Simulation summary

| compound | symmetry | system | functional | remark | result |
|---|---|---|---|---|---|
| NaReF6 | Fm-3m, no. 225 | W_Re, 1 in 4 | DFT-r2SCAN | doubtful: the run may have ended in a false, metastable or unconverged electronic or spin state | mean distance between the dopant and its 6 nearest neighbours 1.858 angstrom |
| SrPt2Cd4 | P4_2/mnm, no. 136 | Ni_Pt, 1 in 8 | DFT-r2SCAN | - | mean distance between the dopant and its 6 nearest neighbours 2.673 angstrom; ΔV/V (per-atom volumes) -0.890 % |
| SrIn5 | F-43m | Cd substituting for In (6-fold site), 1 in 20 | DFT-r2SCAN | doubtful: the k-mesh, or the interpolation on it, may be too coarse | mean distance between the dopant and its 6 nearest neighbours 3.012 angstrom |
| magnesium hexafluorotitanate (MgTiF6) | R-3, no. 148 | Bi_Mg, 1 in 4 | DFT-r2SCAN | - | mean distance between the dopant and its 6 nearest neighbours 2.234 angstrom |
| Sr4GeS5 | I4, no. 79 | La_Sr, 1 in 16 | DFT-r2SCAN | - | mean distance between the dopant and its 6 nearest neighbours 2.932 angstrom |
| Pb2SeTe | Pm, no. 6 | Bi_Te (site 3 of 3), 1 in 6 | DFT-r2SCAN | doubtful: the cells may differ in a second way, such as a distortion that only some of them made, so their differences needn't come from the stated change | mean distance between the dopant and its 6 nearest neighbours 3.203 angstrom; ΔV/V (per-atom volumes) -0.820 % |
| Mo2Ga2C | P6_3/mmc, no. 194 | O_C, 25% O | DFT-r2SCAN | doubtful: the cells may differ in a second way, such as a distortion that only some of them made, so their differences needn't come from the stated change | mean distance between the dopant and its 6 nearest neighbours 2.402 angstrom; ΔV/V (per-atom volumes) -0.458 % |
| Nb2CSe2 | P-3m1, no. 164 | N_C, 25% N | r2SCAN+D3(BJ) | doubtful: a reported test of magnetic order or of stability may not show what is said of it | mean distance between the dopant and its 6 nearest neighbours 2.280 angstrom |
| FrMnF3 | Pm-3m | Cu substituting for Mn, 1 in 6 | DFT-HSE06 | - | mean distance between the dopant and its 6 nearest neighbours 2.421 angstrom; ΔV/V (per-atom volumes) 2.126 % |
| lead germanate (Pb5Ge3O11) | P3, no. 143 | Sb_Pb (site 7 of 9), 1 in 15 | DFT-r2SCAN | - | mean distance between the dopant and its 6 nearest neighbours 2.543 angstrom; ΔV/V (per-atom volumes) -0.655 % |
| La3RuTe2 | I4/mmm, no. 139 | K_La (6-fold site), 1 in 15 | DFT-r2SCAN | - | mean distance between the dopant and its 6 nearest neighbours 3.730 angstrom; ΔV/V (per-atom volumes) 0.826 % |
| ferroelectric lithium tantalate | - | As_Li, 1 in 8 | DFT-r2SCAN | doubtful: a label or description may not fit the structure that was computed | mean distance between the dopant and its 6 nearest neighbours 2.453 angstrom |
| MgY2O4 | Imma, no. 74 | Hf_Y (6-fold site), 1 in 8 | DFT-PBEsol | - | mean distance between the dopant and its 6 nearest neighbours 2.099 angstrom |
| Y6Sb2As3Te | P-1, no. 2 | Mo_Sb, 1 in 6 | DFT-PBEsol | doubtful: the result may have an error that comes from the set-up or the analysis | mean distance between the dopant and its 6 nearest neighbours 2.929 angstrom |
| edgarite (Nb3FeS6) | P6_322, no. 182 | In_Fe, 1 in 4 | DFT-r2SCAN | doubtful: the run may have ended in a false, metastable or unconverged electronic or spin state | mean distance between the dopant and its 6 nearest neighbours 2.967 angstrom; ΔV/V (per-atom volumes) 7.594 % |
| Au2BrI | Cmme, no. 67 | Zn_Au (6-fold site), 1 in 16 | r2SCAN+D3(BJ) | doubtful: a label or description may not fit the structure that was computed | mean distance between the dopant and its 6 nearest neighbours 2.787 angstrom |
| BaCrSn2F8 | P-1 | Cu substituting for Sn, 1 in 6 | r2SCAN+rVV10 | - | mean distance between the dopant and its 6 nearest neighbours 2.373 angstrom; ΔV/V (per-atom volumes) -0.499 % |
| Tl3TeO3F3 | R3 | In substituting for Tl (next to 3 F and 3 O), 1 in 9 | DFT-r2SCAN | - | mean distance between the dopant and its 6 nearest neighbours 2.320 angstrom; ΔV/V (per-atom volumes) -5.446 % |
| epsilon-tantalum mononitride | P-62m, no. 189 | Co_Ta (6-fold site), 1 in 18 | DFT-r2SCAN | doubtful: a label or description may not fit the structure that was computed | mean distance between the dopant and its 6 nearest neighbours 2.206 angstrom |
| Ti4AlN3 | P63/mmc | Ni substituting for Ti (6-fold site), 12.5% Ni | DFT-r2SCAN | doubtful: the result may have an error that comes from the set-up or the analysis | mean distance between the dopant and its 6 nearest neighbours 2.196 angstrom |
| BiNiF6 | R-3, no. 148 | Pb_Bi, 1 in 4 | DFT-r2SCAN | - | mean distance between the dopant and its 6 nearest neighbours 2.092 angstrom |
| rock-salt scandium monosulfide | Fm-3m, no. 225 | Bi_Sc, 1 in 27 | DFT-r2SCAN | doubtful: a label or description may not fit the structure that was computed | mean distance between the dopant and its 6 nearest neighbours 3.028 angstrom |
| wolframite-type gallium tantalate | P2/c, no. 13 | Sr_Ta, 1 in 4 | DFT-r2SCAN | - | mean distance between the dopant and its 6 nearest neighbours 2.561 angstrom; ΔV/V (per-atom volumes) 3.798 % |
| Ta7NbC8 | R-3m | Cl substituting for C (site 1 of 4), 12.5% Cl | DFT-r2SCAN | - | mean distance between the dopant and its 6 nearest neighbours 2.795 angstrom; ΔV/V (per-atom volumes) 8.176 % |
| InNbO4 | P2/c | Ag substituting for In, 12.5% Ag | DFT-HSE06 | doubtful: the cells may differ in a second way, such as a distortion that only some of them made, so their differences needn't come from the stated change | mean distance between the dopant and its 6 nearest neighbours 2.182 angstrom |
| WSnS4 | - | Al_Sn in a sheet, 1 in 6 | DFT-r2SCAN | doubtful: the result may have an error that comes from the set-up or the analysis | mean distance between the dopant and its 6 nearest neighbours 2.483 angstrom |
| MgSn4Se5 | C2/m, no. 12 | Ga_Sn (site 2 of 2), 1 in 12 | DFT-r2SCAN | doubtful: a reported test of magnetic order or of stability may not show what is said of it | mean distance between the dopant and its 6 nearest neighbours 3.047 angstrom |
| barium bismuthate (BaBiO3) | R3, no. 146 | Ge_Bi (site 2 of 2), 1 in 8 | DFT-r2SCAN | - | mean distance between the dopant and its 6 nearest neighbours 1.952 angstrom; ΔV/V (per-atom volumes) -2.784 % |
| Ba4HfO6 | R-3c, no. 167 | Ta_Hf, 1 in 4 | DFT-r2SCAN | doubtful | mean distance between the dopant and its 6 nearest neighbours 2.029 angstrom |
| TiO2-II | Pbcn | Ba substituting for Ti, 1 in 16 | DFT-r2SCAN | - | mean distance between the dopant and its 6 nearest neighbours 2.590 angstrom; ΔV/V (per-atom volumes) 5.222 % |
| CdSn3Te4 | P4/mmm, no. 123 | Cu_Sn (site 1 of 2), 1 in 12 | DFT-r2SCAN | doubtful: a label or description may not fit the structure that was computed | mean distance between the dopant and its 6 nearest neighbours 3.039 angstrom |
| AgIF6 | Fm-3m | Pt substituting for Ag, 1 in 4 | DFT-r2SCAN | doubtful | mean distance between the dopant and its 6 nearest neighbours 1.999 angstrom; ΔV/V (per-atom volumes) -1.363 % |